With SevenNet-0 (machine-learned potential), we obtain for tetragonal ScTiRu6B (P42/mmc) an E_f of -0.33 eV per atom.

Calculations on MgZnPbCrO6 (R3) with B1WC yield a calculated smallest valence-to-conduction band gap at the same k-point of 1.581 eV.

With PBEsol, we obtain for RhN2 (Pnnm) (+1.6% uniaxial strain along [010]) an average volume per atom of 9.2 Å3/atom.

With r2SCAN+rVV10, we obtain for Zr2Hf2PtSe10 (P3m1) (-0.75% uniaxial strain along [11-20]) a strain averaged over the two transverse directions of 0.174 %.

With LDA, we obtain for Ba2Sr2Se3Te (I4/mmm) (at 4 GPa) a me* of 0.33 m0.

Calculations on Y3RuTl3Ge2 (P-62m) with optB88-vdW yield a calculated bandgap energy of 0.00 eV.

With PBEsol+DMFT, we obtain for MgMnSe2 (P-4m2) (+1% biaxial strain in the (001) plane) a largest screened d-shell local moment in the paramagnetic phase of 4.807 μ_B and a maximum equal-time d-shell moment of 4.827 μ_B.

Calculations on tetragonal Ti5CuNi2 (P42/mmc) with BEEF-vdW yield a calculated bandgap energy of 0.00 eV.

With LDA, we obtain for trigonal NbWSi3C5 (P3m1) a density of states N(E) averaged over approximately EF ± 0.2 eV of 0.320 states/eV per atom.

With PET-MAD-S 1.6 (machine-learned potential), we obtain for In3BP4 (Imm2) (+2.4% biaxial strain in the (001) plane) a strain energy Es of 3.845 meV/atom and a mean in-plane normal stress in the tension-positive convention of 0.931 GPa.

With r2SCAN, we obtain for Sc2Al (P63/mmc) (+0.5% biaxial strain in the (10-10) plane) a density of states N(E) averaged over approximately EF ± 0.2 eV of 1.198 states/eV per atom, a strain energy Es of 0.422 meV/atom and a mean in-plane normal stress in the tension-positive convention of 0.708 GPa.

Calculations on monoclinic TiTa2W4 (C2/m) with PET-OMAD-S (machine-learned potential) yield an E_f of -0.04 eV per atom.

With PBEsol, we obtain for rhombohedral Cd4SnS4Te (R3m) an average volume per atom of 21.8 Å3/atom.

With HSE06, we obtain for hexagonal Pd2Te (P63/mmc) a density of states N(E) averaged over approximately EF ± 0.2 eV of 0.511 states/eV per atom.

With HSE12s, we obtain for hexagonal Ca3Ta2O3Se4 (P63) an average volume per atom of 20.2 Å3/atom.

Calculations on Mo2Sn2C (P63/mmc) with LDA yield a density of states N(E) averaged over approximately EF ± 0.2 eV of 0.504 states/eV per atom.

With MACE-MPA-0 (machine-learned potential), we obtain for hexagonal TiPdS2 (P-6m2) (remark: without LO-TO splitting) a highest optical phonon frequency at Γ of 366 cm⁻¹.

Calculations on trigonal Rb3Cs3Cd6AsP5 (P31m) (-1.5% uniaxial strain along [1-100]) with r2SCAN yield a strain energy Es of 1.806 meV/atom and a σ (uniaxial, tension positive) of -1.132 GPa.

Calculations on tetragonal K2BaTa2O7 (I4/mmm) with r2SCAN yield an E_f of -2.99 eV per atom.

With r2SCAN+rVV10, we obtain for hexagonal HfN (P63/mmc) (-2.25% uniaxial strain along [0001]) a density of states N(E) averaged over approximately EF ± 0.2 eV of 0.227 states/eV per atom, a strain energy Es of 10.35 meV/atom and a σ (uniaxial, tension positive) of -13.10 GPa.

Calculations on trigonal Pr2O2S (P-3m1) with SevenNet-l3i5 (machine-learned potential) yield an average volume per atom of 19.3 Å3/atom.

Calculations on monoclinic Sr2SnIrO6 (C2/m) with r2SCAN yield a bulk modulus of 172 GPa.

With r2SCAN, we obtain for Ru2PtAl3 (P4/mmm) an elastic constant C33 of 382.9 GPa, an elastic constant C44 of 112.7 GPa, a ν_VRH of 0.288, a polycrystalline P-wave velocity of 6.084 km/s, a vt (polycrystal) of 3.319 km/s and a Debye temperature (elastic) of 462.4 K.

Calculations on Ca2CrO4 (I4/mmm) (spins ferromagnetic) with HSE06 yield a maximum local spin moment of 1.880 μ_B.